{"compound": "Fe3Ge", "space_group": "Pm-3m", "system": "(311) surface, 6.5 Å film", "method": "EV93", "DOS within ~0.2 eV of EF [states/eV per atom]": 0.601, "electron spin polarization in an energy window around EF [%]": -39.38, "largest local magnetic moment (spin contribution) [μB]": 2.640}
{"compound": "Al1 Cr1 Cu1", "space_group": "P4/nmm, tetragonal", "method": "MS-PBEl", "DOS within ~0.2 eV of EF [states/eV per atom]": 0.341}
{"compound": "MgVRu2", "space_group": "P4/mmm", "method": "optB88-vdW", "DOS within ~0.2 eV of EF [states/eV per atom]": 0.650, "average electron speed at the Fermi level [10⁵ m/s]": 3.946}
{"compound": "Cr1 Pd8", "space_group": "I4/mmm, tetragonal", "system": "(110) slab, 11.6 Å film", "method": "hybrid DFT (HSE06)", "remark": "not the ground state", "DOS within ~0.2 eV of EF [states/eV per atom]": 0.577, "electron spin polarization in an energy window around EF [%]": 53.67, "largest local magnetic moment (spin contribution) [μB]": 3.583}
{"compound": "Mo3IrPt2", "space_group": "P2/m", "system": "(100) surface, 4.9 Å film", "method": "DFT (PBEsol)", "DOS within ~0.2 eV of EF [states/eV per atom]": 0.827}
{"compound": "Hf4 In1 Sn1", "space_group": "P4/mcc, tetragonal", "system": "(101) slab, 4.3 Å film", "method": "HSEsol", "DOS within ~0.2 eV of EF [states/eV per atom]": 0.920}
{"compound": "Pd3AgTe", "space_group": "P21/m", "system": "(010) surface, 4.7 Å film", "method": "DFT (PBEsol)", "DOS within ~0.2 eV of EF [states/eV per atom]": 0.666}
{"compound": "Mg1 Pd4 Pt1", "space_group": "Cmmm, orthorhombic", "system": "(010) slab, 17.4 Å film", "method": "HISS", "DOS within ~0.2 eV of EF [states/eV per atom]": 0.618}
{"compound": "1T-PdSe2", "method": "r2SCAN+rVV10", "DOS within ~0.2 eV of EF [states/eV per atom]": 0.375, "average electron speed at the Fermi level [10⁵ m/s]": 5.429}
{"compound": "Al1 Cu1 V1", "system": "thin (001)-oriented layer, about 8 Å thick, with Au for the outermost Cu", "method": "DFT (PBEsol)", "DOS within ~0.2 eV of EF [states/eV per atom]": 0.709}
{"compound": "Nb1 Ta4 W1", "space_group": "P4/mmm, tetragonal", "system": "(110) slab, 4.6 Å film", "method": "DFT (PBEsol)", "remark": "doubtful", "DOS within ~0.2 eV of EF [states/eV per atom]": 1.255}
{"compound": "Ni1 Ti3", "system": "thin (001)-oriented layer, about 8 Å thick, with Pt for the outermost Ni", "method": "v2-sregTM", "DOS within ~0.2 eV of EF [states/eV per atom]": 1.296, "electron spin polarization in an energy window around EF [%]": 6.69, "largest local magnetic moment (spin contribution) [μB]": 0.556}
{"compound": "As1 La2 Pd1", "space_group": "Cmcm, orthorhombic", "method": "hybrid DFT (HSE06)", "DOS within ~0.2 eV of EF [states/eV per atom]": 0.556}
{"compound": "Pd2 Zn2 Zr1", "space_group": "P4/mbm, tetragonal", "method": "rev-vdW-DF2", "remark": "doubtful", "DOS within ~0.2 eV of EF [states/eV per atom]": 0.644}
{"compound": "Ag1 La2 Mg4 Pt1", "space_group": "Amm2, orthorhombic", "system": "(010) slab, 11.0 Å film", "method": "DFT (r2SCAN)", "DOS within ~0.2 eV of EF [states/eV per atom]": 0.666}
{"compound": "Co1 Ga1 Hf1 Ni1", "space_group": "F-43m, cubic", "method": "DFT (PBEsol)", "DOS within ~0.2 eV of EF [states/eV per atom]": 0.809, "average electron speed at the Fermi level [10⁵ m/s]": 3.003, "G_VRH [GPa]": 52.41, "modulus of elasticity (Hill average) [GPa]": 143.7, "C11 [GPa]": 223.4, "C12 [GPa]": 166.4}
{"compound": "Zr5Al3", "space_group": "I4/mcm", "system": "(101) surface, 12.0 Å film", "method": "r2SCAN+SOC", "DOS within ~0.2 eV of EF [states/eV per atom]": 1.155}
{"compound": "Al1 C1 Zr2", "space_group": "R-3m, rhombohedral", "system": "(11-20) slab, 4.9 Å film", "method": "DFT-LDA", "DOS within ~0.2 eV of EF [states/eV per atom]": 0.799}
{"compound": "Bi1 Te1 U1", "space_group": "P4/nmm, tetragonal", "system": "(100) slab, 6.5 Å film", "method": "DFT (PBEsol)", "DOS within ~0.2 eV of EF [states/eV per atom]": 2.371, "electron spin polarization in an energy window around EF [%]": 95.94, "largest local magnetic moment (spin contribution) [μB]": 2.312}
{"compound": "VCoNi2Si5", "space_group": "Imm2", "system": "(100) surface, 7.6 Å film", "method": "DFT-LDA", "DOS within ~0.2 eV of EF [states/eV per atom]": 0.376}
{"compound": "Br1 Fe1 O3 Sr2", "space_group": "P4/nmm, tetragonal", "system": "2D sheet, 2 layers", "method": "BEEF-vdW", "DOS within ~0.2 eV of EF [states/eV per atom]": 0.286, "electron spin polarization in an energy window around EF [%]": -70.86, "largest local magnetic moment (spin contribution) [μB]": 3.663}
{"compound": "In5 Pd6 Zn1", "space_group": "C2/m, monoclinic", "system": "(010) slab, 6.8 Å film", "method": "DFT-LDA", "remark": "doubtful: the k-mesh, or the interpolation on it, may be too coarse", "DOS within ~0.2 eV of EF [states/eV per atom]": 0.385}
{"compound": "Mo2 Ti1", "space_group": "P-3m1, trigonal", "method": "DFT-LDA", "DOS within ~0.2 eV of EF [states/eV per atom]": 1.049, "average electron speed at the Fermi level [10⁵ m/s]": 3.917}
{"compound": "Au1 Ta1", "space_group": "P4/mmm, tetragonal", "system": "(110) slab, 12.2 Å film", "method": "HSE12s", "DOS within ~0.2 eV of EF [states/eV per atom]": 0.641}
{"compound": "Fe3Co2Ni", "space_group": "P4mm", "system": "(110) surface, 6.9 Å film", "method": "DFT (r2SCAN)", "DOS within ~0.2 eV of EF [states/eV per atom]": 0.875, "electron spin polarization in an energy window around EF [%]": -67.05, "largest local magnetic moment (spin contribution) [μB]": 3.085}
{"compound": "Al8 Au1", "space_group": "I4/mmm, tetragonal", "method": "GAM", "DOS within ~0.2 eV of EF [states/eV per atom]": 0.325}
{"compound": "O6 Pt1 Ra2 Sr1", "space_group": "Fm-3m, cubic", "system": "(110) slab, 12.1 Å film", "method": "HSE03", "DOS within ~0.2 eV of EF [states/eV per atom]": 0.341}
{"compound": "Ir4 Zn5", "system": "thin (110)-oriented layer, about 11 Å thick ({100} on the underlying cubic axes), with Li for the outermost Zn", "method": "hybrid DFT (HSE06)", "DOS within ~0.2 eV of EF [states/eV per atom]": 0.569}
{"compound": "Al2 Au1 Mg8", "space_group": "Immm, orthorhombic", "system": "(001) slab, 21.4 Å film", "method": "DFT (PBEsol)", "DOS within ~0.2 eV of EF [states/eV per atom]": 0.385}
{"compound": "Ni3 Sr2", "system": "thin (110)-oriented layer, about 9 Å thick, with Ba for the outermost Sr", "method": "DFT (PBEsol)", "DOS within ~0.2 eV of EF [states/eV per atom]": 0.955}
{"compound": "Au1 Pd2 V1", "space_group": "R3m, rhombohedral", "method": "DFT (PBEsol)", "DOS within ~0.2 eV of EF [states/eV per atom]": 0.906, "average electron speed at the Fermi level [10⁵ m/s]": 4.047, "G_VRH [GPa]": 53.36, "modulus of elasticity (Hill average) [GPa]": 146.7, "C11 [GPa]": 285.6, "C12 [GPa]": 180.2}
{"compound": "BaIr2Sn2", "space_group": "I4/mmm", "system": "(101) surface, 12.5 Å film", "method": "hybrid DFT (HSE06)", "DOS within ~0.2 eV of EF [states/eV per atom]": 0.317}